DFT results

PBEsol run on (010)-oriented TaNb3AsP3 surface (space group Cm), 5.0 Å thick finished: mean distance to the nearest neighbour = 2.442 Å, distance between the film's outermost nuclei = 3.530 Å, shortest distance between two atoms = 2.340 Å
rigid-ion Morse (force field) run on (11-20)-oriented MgZn3O4 surface (space group R-3m), 4.6 Å thick finished: surface energy = 2.00 J/m²
PET-MAD-S 1.6+D3(BJ) (machine-learned potential) run on BiSbTe3 (space group C2/m), isolated sheet, 1-layer finished: cleavage energy = 0.34 J/m²
PET-OMat-S (machine-learned potential) run on HfZr4C2N3 (space group Cm), neutral Zr vacancy defect (site 1 of 4), pure-element reservoirs, 30-atom supercell finished: formation energy = 5.15 eV